DFT results

According to HSE06-D3(BJ)//r2SCAN+rVV10, a neutral Zn atom on Ga's site in bare (001) face of GaAs with the β-type centered (4×4) reconstruction (1.28 nm² surface cell) (remark: r2SCAN+rVV10 missed its lab check; may include the trapping of the dopant's carrier) has a segregation energy from the ninth atomic layer to the third atomic layer (negative if favourable) of -0.48 eV.